{"compound": "TaMoS₂Se₂", "space_group": "P6̄m2", "system": "Cl_S center, substitution level 1/8", "method": "DFT-LDA", "remark": "doubtful: it includes the strain energy of another functional's geometry", "substitution energy [eV]": -0.75}
{"compound": "In₂Ga₂As₃Sb", "space_group": "Pm", "system": "Zn_In center (next to 3 As and 1 Sb), substitution level 1/8", "method": "MACE-MPA-0 (machine-learned potential)", "substitution energy [eV]": 0.04}
{"compound": "cubic perovskite caesium cadmium fluoride", "system": "Ba_Cs center, substitution level 1/8", "method": "PBE+D3(BJ)", "remark": "doubtful: it includes the strain energy of another functional's geometry", "substitution energy [eV]": -1.38}
{"compound": "ScInSi₂O₇", "space_group": "C2", "system": "Zn_In center, substitution level 1/4", "method": "PET-OMat-S+D3(BJ) (machine-learned potential)", "substitution energy [eV]": 1.80}
{"compound": "BiScO₃ (bismuth scandium oxide)", "space_group": "R3c", "system": "Mn_Sc center, substitution level 1/6", "method": "r2SCAN+rVV10", "remark": "doubtful: it includes the strain energy of another functional's geometry", "substitution energy [eV]": 4.61}
{"compound": "BaSrSi4", "space_group": "P-3m1", "system": "Bi substituting for Si (site 1 of 2), 1 in 16", "method": "RPBE", "remark": "doubtful: it includes the strain energy of another functional's geometry", "substitution energy [eV]": 0.74}
{"compound": "ZrPtSi₂", "space_group": "Pmn2₁", "system": "Zn_Pt center, substitution level 1/8", "method": "PET-OMAD-S (machine-learned potential)", "substitution energy [eV]": 1.93}
{"compound": "In2Ga3As3Sb2", "space_group": "P1", "system": "Ge substituting for Sb (next to 1 Ga and 3 In), 1 in 6", "method": "DFT-LDA", "remark": "doubtful: it includes the strain energy of another functional's geometry", "substitution energy [eV]": 0.38}
{"compound": "W₂MoSi₆", "space_group": "C222", "system": "substitutional vanadium impurity at the Mo site, substitution level 1/4", "method": "GGA-PBE", "remark": "doubtful: it includes the strain energy of another functional's geometry", "substitution energy [eV]": -0.28}
{"compound": "CuGaTe₂ (copper gallium ditelluride)", "space_group": "R3m", "system": "Pd_Cu center, substitution level 1/7", "method": "PET-OMat-S (machine-learned potential)", "substitution energy [eV]": 0.01}
{"compound": "Li4Br3Cl", "space_group": "Pm-3m", "system": "O substituting for Br, 1 in 12", "method": "GGA-PBE", "substitution energy [eV]": 1.73}
{"compound": "NbP (niobium monophosphide)", "space_group": "I4₁md", "system": "Zr_Nb center, substitution level 1/18", "method": "DFT-LDA", "remark": "doubtful: it includes the strain energy of another functional's geometry", "substitution energy [eV]": -0.30}
{"compound": "InGaSb₂", "space_group": "P3m1", "system": "Zn_In center, substitution level 1/9", "method": "PET-OMat-S (machine-learned potential)", "substitution energy [eV]": 0.13}
{"compound": "GeTiO3", "system": "Li substituting for Ge in a sheet, 1 in 6", "method": "GGA-PBE", "remark": "doubtful: it includes the strain energy of another functional's geometry", "substitution energy [eV]": -0.89}
{"compound": "LaN₃O₆", "space_group": "R3m", "system": "Sr_La center, substitution level 1/5", "method": "MACE-MPA-0 (machine-learned potential)", "remark": "doubtful: it relaxed to a cell whose proportions differ from the given one's by over 8%", "substitution energy [eV]": 1.35}
{"compound": "Mg₄ZnO₅", "space_group": "R3̄m", "system": "Li_Mg center (site 2 of 2), substitution level 1/16", "method": "GGA-PBEsol", "substitution energy [eV]": 3.37}
{"compound": "trigonal elemental selenium", "system": "I_Se center, substitution level 1/27", "method": "PBEsol+D3", "remark": "doubtful: it includes the strain energy of another functional's geometry", "substitution energy [eV]": 0.57}
{"compound": "stannite CuZn₂GaSe₄", "system": "Hg_Cu center, substitution level 1/4", "method": "GGA-PBE", "remark": "doubtful: it includes the strain energy of another functional's geometry", "substitution energy [eV]": 1.26}
{"compound": "Zr₃HfSe₈", "system": "Cl_Se center (site 2 of 6) in a sheet, substitution level 1/24", "method": "DFT-LDA", "remark": "doubtful: it includes the strain energy of another functional's geometry", "substitution energy [eV]": -0.45}
{"compound": "w-boron nitride", "system": "O_N center, substitution level 1/18", "method": "GGA-PBE", "substitution energy [eV]": 3.12}
{"compound": "Ge2Sb4SeTe7", "space_group": "P1", "system": "Cd substituting for Sb (site 3 of 4), 1 in 8", "method": "optB88-vdW", "remark": "doubtful: it includes the strain energy of another functional's geometry", "substitution energy [eV]": -0.23}
{"compound": "V2AlC MAX phase", "space_group": "P63/mmc", "system": "Mo substituting for V, 1 in 16", "method": "rSCAN", "remark": "doubtful: it includes the strain energy of another functional's geometry", "substitution energy [eV]": 0.68}
{"compound": "HfCoNiSi₂", "space_group": "C2/m", "system": "Al_Si center (next to 3 Co, 1 Ni and 1 Si), substitution level 1/12", "method": "r2SCAN+SOC", "remark": "doubtful: it includes the strain energy of another functional's geometry", "substitution energy [eV]": 1.02}
{"compound": "NaAgSn", "space_group": "P63/mmc", "system": "In substituting for Sn, 1 in 12", "method": "PBE+D3(BJ)", "remark": "doubtful: it includes the strain energy of another functional's geometry", "substitution energy [eV]": 0.06}